DFT results

Na2LaInSe4 (#10)
functional: PET-MAD-S 1.6 (machine-learned potential)
G_Hill: 23.80 GPa
Young's modulus (Voigt–Reuss–Hill average): 59.27 GPa
Poisson's ratio (Voigt–Reuss–Hill average): 0.245
v_L (polycrystal): 3.809 km s⁻¹
transverse wave speed c_T in a polycrystalline solid: 2.214 km s⁻¹
Debye temperature (elastic): 245.9 K

Ag7Al (#69)
functional: GFN1-xTB (tight binding)
G_Hill: 20.86 GPa
Young's modulus (Voigt–Reuss–Hill average): 58.54 GPa
Poisson's ratio (Voigt–Reuss–Hill average): 0.403
v_L (polycrystal): 3.828 km s⁻¹
transverse wave speed c_T in a polycrystalline solid: 1.542 km s⁻¹
Debye temperature (elastic): 196.6 K

NbTiN (#129)
functional: MACE-MPA-0 (machine-learned potential)
G_Hill: 97.40 GPa
Young's modulus (Voigt–Reuss–Hill average): 251.9 GPa
elastic tensor component C11: 326.7 GPa
elastic tensor component C12: 182.9 GPa
elastic tensor component C13: 115.4 GPa
elastic tensor component C33: 349.7 GPa

Mg4TiSnO8 (#2)
functional: MACE-MPA-0 (machine-learned potential)
G_Hill: 60.50 GPa
Young's modulus (Voigt–Reuss–Hill average): 157.4 GPa
Poisson's ratio (Voigt–Reuss–Hill average): 0.301
v_L (polycrystal): 7.591 km s⁻¹
transverse wave speed c_T in a polycrystalline solid: 4.050 km s⁻¹
Debye temperature (elastic): 578.9 K

SrAg2SiTe4 (I222)
functional: PET-MAD-S 1.6 (machine-learned potential)
G_Hill: 13.19 GPa
Young's modulus (Voigt–Reuss–Hill average): 34.85 GPa
Poisson's ratio (Voigt–Reuss–Hill average): 0.321
v_L (polycrystal): 2.958 km s⁻¹
transverse wave speed c_T in a polycrystalline solid: 1.518 km s⁻¹
Debye temperature (elastic): 162.0 K

NaSc2SbO6 (#146), at the lattice parameters of NaSc2BiO6
functional: DFT (PBEsol)
G_Hill: 57.75 GPa
Young's modulus (Voigt–Reuss–Hill average): 146.3 GPa
elastic tensor component C11: 205.4 GPa
elastic tensor component C12: 82.77 GPa
elastic tensor component C13: 49.72 GPa

PtAs (#194)
functional: PET-OMat-S (machine-learned potential)
G_Hill: 16.15 GPa
Young's modulus (Voigt–Reuss–Hill average): 46.65 GPa
elastic tensor component C11: 166.8 GPa
elastic tensor component C12: 112.0 GPa
elastic tensor component C13: 119.9 GPa
elastic tensor component C33: 256.8 GPa

Cu2CdSnS2Se2 (#1), ordering with P1 symmetry, 50% of pairs unlike
functional: PET-MAD-S 1.6 (machine-learned potential)
G_Hill: 22.38 GPa
Young's modulus (Voigt–Reuss–Hill average): 59.92 GPa
highest phonon frequency at q = 0 for the cell used in the calculation: 304.7 cm-1
ΔE vs. C2 order: 16.35 meV atom⁻¹
Poisson's ratio (Voigt–Reuss–Hill average): 0.339
v_L (polycrystal): 4.166 km s⁻¹

Y2ErZn6Al6 (#69)
functional: PET-OMat-S (machine-learned potential)
G_Hill: 44.21 GPa
Young's modulus (Voigt–Reuss–Hill average): 112.1 GPa
Poisson's ratio (Voigt–Reuss–Hill average): 0.268
v_L (polycrystal): 5.087 km s⁻¹
transverse wave speed c_T in a polycrystalline solid: 2.864 km s⁻¹
Debye temperature (elastic): 358.9 K

HgS (#160), at the lattice parameters of CdS
functional: r2SCAN meta-GGA
G_Hill: 13.02 GPa
Young's modulus (Voigt–Reuss–Hill average): 36.64 GPa
elastic tensor component C11: 85.17 GPa
elastic tensor component C12: 60.11 GPa
elastic tensor component C13: 52.04 GPa
elastic tensor component C33: 94.24 GPa

Li5PSe (#123)
functional: PET-OMat-S (machine-learned potential)
G_Hill: 34.01 GPa
Young's modulus (Voigt–Reuss–Hill average): 79.54 GPa
elastic tensor component C11: 100.4 GPa
elastic tensor component C12: -2.48 GPa
elastic tensor component C13: 26.39 GPa
elastic tensor component C33: 60.54 GPa

Ti3Cu2Al4 (#12)
functional: PET-OMAD-S (machine-learned potential)
G_Hill: 70.46 GPa
Young's modulus (Voigt–Reuss–Hill average): 174.7 GPa
Poisson's ratio (Voigt–Reuss–Hill average): 0.240
v_L (polycrystal): 6.610 km s⁻¹
transverse wave speed c_T in a polycrystalline solid: 3.867 km s⁻¹
Debye temperature (elastic): 519.7 K